Calculated properties

* MgZn3Se4 (P-43m), Zr on Zn's site, an ordered alloy: r2SCAN zirconium Bader net charge at a total defect charge of +2 2.02 e, zirconium Bader net charge at a total defect charge of +1 1.75 e, zirconium Bader net charge at a total defect charge of 0 1.40 e
* 2H-MoTe₂ (space group P63/mmc) with C replacing 2.08% of the Te atoms (5.4×10²⁰ cm⁻³), layered bulk crystal, periodic neutral dopants, pristine r2SCAN+rVV10 cell, no SOC: TASK on r²SCAN+rVV10 geometries (remark: not checked against measurements) VBM energy of the doped crystal relative to the pristine VBM, after alignment at the host cores -0.093 eV, unfolded weight at the valence band edge E_v 85 %, carbon character of the valence band edge 1.4 %, CBM shift upon doping, with host-core alignment 0.003 eV, conduction-band-edge spectral weight after doping 92 %, fraction of the conduction band edge state on carbon 1.6 %
* RhSi (Pnma), interstitial Ru: r2SCAN (remark: not checked against measurements; it pushes an atom of Rh off its site) heat of solution of Ru from bulk ruthenium 3.09 eV
* slab model of the orthorhombic Pca21 ZrO₂ (111) surface (free-standing, 6 cation layers), polar axis c, with 1 × (OH⁻ added on the positive face and H⁺ added on the negative face), doped with 2 N for O and 1 O vacancy per 46 Å² cell, dopants in the outermost cation layer at the polarization's negative face: PBEsol on r²SCAN+rVV10 geometries (remark: not checked against measurements; includes a lasting rearrangement of the host; sensitive to the arrangement of H) change in vacuum-level offset upon doping (positive-polarization face minus negative-polarization face) -0.21 eV
* perovskite CaTiO3 with 1 La for Ca and 1 Li for Ca in 8 formula units, lowest arrangement found, stress-free, space group Pm, pseudocubic axes a ≤ b ≤ c, single domain at 0 K and fixed strain: LDA (remark: the same calculation in r2SCAN+rVV10 missed its lab check; the perovskite cell's tilts and polarity may come from its cation order; the cell is polar, so this may be a frozen ferroelectric's response; r2SCAN+rVV10 overestimates undoped CaTiO3's permittivity) average static permittivity ⟨ε_s⟩ 103, static ε_r (E ∥ a) 108, static dielectric tensor component ε_bb 147, static ε_r along c 54.9
* ordered Hf₀.₅Zr₀.₅O₂ (#7), (Y_Zr–C_O) defect complex, polar orthorhombic phase, Hf and Zr in alternate (001) planes, charge +2, spin 1/2, on the O site with 2 Hf and 2 Zr at a mean 2.19 Å, about C1 symmetry, nucleus: Zr with 6 O at 2.06 to 2.19 Å and 1 C at 2.34 Å, 2.34 Å from the atom with the most spin: r²SCAN on HSE06 geometries (remark: the isotropic part lacks core polarization; in a test radical the isotropic part was over 25% off the all-electron value) anisotropic component (A∥ − A_iso)/2 of the ⁹¹Zr hyperfine tensor -4.85 MHz
* aqueous cleavage of the Si-N bond of SiCl(OH)2-NHSiH3 (a cluster model of nitride with leftover Cl) by water (helped by NH3), microsolvated by 3 extra waters, 1 mol/L etchant, associative route: PBE0-D3(BJ)/SMD//B3LYP-D4 (remark: this method missed its lab check) G(product complex) − G(separated reactants) at 25 °C -30.7 kJ mol⁻¹
* MoN (#62), vacancy-mediated Zn diffusion, on the Mo site, paired with a V_Mo, axes b < c < a, rich limits from the pure elements or spontaneous vacancy formation, competing phases ignored: optB86b-vdW on r²SCAN geometries (remark: the same calculation in r2SCAN missed its lab check; the perfect host can distort, which makes this less sure; a structure wasn't relaxed in its final electronic state; diffusion in real samples may be far faster) Mo-rich activation energy for diffusion via equilibrium vacancies 3.98 eV, N-rich activation energy for diffusion via equilibrium vacancies 2.91 eV
* zircon-type HfSiO₄, (Ti_Hf–P_Si) defect complex, charge -2, spin 1/2, about C1 symmetry, nucleus: O with 1 Si at 1.62 Å, 1 Ti at 2.11 Å and 1 Hf at 2.21 Å, 2.11 Å from the atom with the most spin: DD-PBE0 on HSE06 geometries isotropic hyperfine interaction with the oxygen-17 nucleus 5.03 MHz, axial component of the ¹⁷O hyperfine tensor, (A∥ − A_iso)/2 -1.05 MHz, Voronoi atomic spin population ρ 0.013 electrons
* Mo on Al's site near the interface of amorphous Al2O3 on monolayer MoS2, 2.9 Å into the amorphous Al2O3 from interface 1, at a site bonded to 4 O: HISS (remark: one site in one model; one charge is only metastable; the glass itself may hold the carrier; the same calculation in HSE06 missed its lab check) (+3/+2) charge transition level above the VBM of monolayer MoS₂ -0.35 eV
* surface obtained by adding 11.9 O atoms per nm² to bare Ru(0001), recoil ejection of O from the surface, T = 0 K, cell area A = 0.76 nm², outward recoil ⊥ surface, outermost O bound to 3 substrate Ru atoms: r²SCAN molecular dynamics (remark: this method missed its lab check on differences between elements' cohesive energies; from the kinematics of one elastic head-on hit from behind, so not a sputtering threshold) min. He ion impact energy for threshold recoil 8.19 eV, min. Ne ion impact energy for threshold recoil 5.32 eV, min. Ar ion impact energy for threshold recoil 6.42 eV, min. Kr ion impact energy for threshold recoil 9.74 eV, min. Xe ion impact energy for threshold recoil 13.5 eV, threshold electron energy for knock-on ejection 36.9 keV
* gas-phase reaction Mo((CH₃)₃CN)2(N(CH₃)₂)2 + SiH₄ ⟶ Mo((CH₃)₃CNH)((CH₃)₃CN)(N(CH₃)₂)2(SiH₃), an addition: PW6B95-D3(BJ)//ωB97X-D3(BJ) (remark: not checked against measurements) 298 K reaction enthalpy 25.4 kJ mol⁻¹